Calculated properties

With HSE06 on r2SCAN geometries, we obtain for 1.56 at.% B-substituted Si (Fd-3m, impurity density 7.7×10²⁰ cm⁻³) (periodically repeated neutral dopants, lattice constants fixed at the undoped r2SCAN values, no SOC) (remark: not checked against measurements) a number of free holes per dopant atom of 1 and a computed intrinsic band gap of the host material of 1.142 eV. Calculations on YRhGe [Pnma, orthorhombic] (DFT-r2SCAN optimised structure, b_0 < a_0 < c_0) with DFT-HSE06 yield a G/A (ballistic) across (111) of 0.325 ×10¹⁵ S/m². With ωB97M-V//r2SCAN+rVV10, we obtain for the reaction Al* + 3 F* + SiCl4(g) → Al vacancy + AlF2Cl(g) + SiFCl3(g) at a top Al atom (originally bonded to 3 O and 3 F) on surface-fluorinated α-Al2O3(0001), 15.3 F nm⁻² (1.37 nm² slab cell) (remark: r2SCAN+rVV10 missed its lab check on which materials etch) an overall reaction energy per atom removed of 4.36 eV. With RPBE//r2SCAN+rVV10, we obtain for the reaction Cl(g) → Cl(surface) on initially bare Pt(111), after adsorbing 1.2 Cl per nm² (0.80 nm² cell) (remark: r2SCAN+rVV10 missed its lab check; r2SCAN+rVV10's magnetism here may be an artefact) an avg. reaction energy, zero to current coverage of -2.18 eV.